WC predicts that monoclinic NiTi$_{2}$S$_{4}$ in C2/m (P = 2 GPa) has a DOS near E$_{F}$ (about ±0.2 eV) of 0.320 states/eV per atom.
DFT-PBEsol predicts that orthorhombic Y$_{2}$ReRu$_{2}$ in Immm has a DOS near E$_{F}$ (about ±0.2 eV) of 0.668 states/eV per atom, a Voigt–Reuss–Hill shear modulus of 45.16 GPa, a polycrystalline Young's modulus (Hill) of 123.3 GPa, a Poisson's ratio (Voigt–Reuss–Hill average) of 0.365, a longitudinal sound velocity v$_{l}$ (polycrystalline) of 4.715 km s⁻¹ and a transverse elastic wave velocity in the polycrystal of 2.173 km s⁻¹.
DFT (r2SCAN) predicts that rutile VO2 in P42/mnm (+2.25% shear strain between [110] and [001]) has a DOS near E$_{F}$ (about ±0.2 eV) of 0.458 states/eV per atom, a spin polarisation in the vicinity of the Fermi level of 100 %, a largest atomic spin magnetic moment of 0.961 Bohr magnetons, a strain energy per atom of 2.031 meV/atom and a shear stress τ of 2.932 GPa.
DFT-PBEsol predicts that orthorhombic Nb$_{2}$Ru$_{5}$Co in Pmmm has a DOS near E$_{F}$ (about ±0.2 eV) of 1.091 states/eV per atom.
DFT-PBEsol gives Ni3Pd2Al in C2/m a DOS near E$_{F}$ (about ±0.2 eV) of 1.107 states/eV per atom.
TM gives TiNbGaC in P-6m2 a DOS near E$_{F}$ (about ±0.2 eV) of 0.299 states/eV per atom.
r2SCAN+D3(BJ) predicts that orthorhombic InGa$_{2}$NAs$_{2}$ in Imm2 has a DOS near E$_{F}$ (about ±0.2 eV) of 0.045 states/eV per atom.
DFT (LDA) predicts that CuCoFe2B4 in Imm2 has a DOS near E$_{F}$ (about ±0.2 eV) of 0.514 states/eV per atom, a spin polarisation in the vicinity of the Fermi level of -42.38 % and a largest atomic spin magnetic moment of 0.961 Bohr magnetons.
hybrid DFT (HSE06) predicts that orthorhombic MnFe$_{3}$PtNi in Pmm2 (P = 7.5 GPa) has a DOS near E$_{F}$ (about ±0.2 eV) of 0.276 states/eV per atom, a spin polarisation in the vicinity of the Fermi level of -28.42 % and a largest atomic spin magnetic moment of 3.657 Bohr magnetons.
hybrid DFT (HSE06) predicts that tetragonal VCo$_{2}$Pb in I4/mmm (lattice fixed to that of VCo$_{2}$Ge) has a DOS near E$_{F}$ (about ±0.2 eV) of 0.379 states/eV per atom, a spin polarisation in the vicinity of the Fermi level of 100 % and a largest atomic spin magnetic moment of 1.214 Bohr magnetons.
r2SCAN+rVV10 gives tetragonal MnNiZn$_{2}$ in I4/mmm (P = 3 GPa) a DOS near E$_{F}$ (about ±0.2 eV) of 0.364 states/eV per atom, a mean Fermi velocity ⟨v$_{F}$⟩ of 5.946 10⁵ m/s, a spin polarisation in the vicinity of the Fermi level of -11.94 % and a largest atomic spin magnetic moment of 3.688 Bohr magnetons.
MS2 predicts that Sr2Rh2GeSi in P4mm (-3% biaxial strain in the (001) plane, other dimensions held) has a DOS near E$_{F}$ (about ±0.2 eV) of 0.498 states/eV per atom.
WC predicts that NbS in P-6m2 (+0.75% biaxial strain in the (0001) plane) has a DOS near E$_{F}$ (about ±0.2 eV) of 0.639 states/eV per atom and a mean Fermi velocity ⟨v$_{F}$⟩ of 5.504 10⁵ m/s.
HISS predicts that monoclinic Fe$_{7}$Ni$_{3}$ in C2/m (uniaxial strain ∥ [001]: +2%) (remark: doubtful: the cells may be in different spin or electronic states, so their differences needn't come from the stated change) has a DOS near E$_{F}$ (about ±0.2 eV) of 0.265 states/eV per atom, a spin polarisation in the vicinity of the Fermi level of -27.85 % and a largest atomic spin magnetic moment of 3.263 Bohr magnetons.
BEEF-vdW gives hexagonal TaPt$_{5}$ in P-62m a DOS near E$_{F}$ (about ±0.2 eV) of 0.726 states/eV per atom.
hybrid DFT (HSE06) predicts that Ti2GaN in P63/mmc (+1.6% uniaxial strain along [1-100]) has a DOS near E$_{F}$ (about ±0.2 eV) of 0.327 states/eV per atom, a strain energy per atom of 2.658 meV/atom and a uniaxial stress (tension positive) of 4.177 GPa.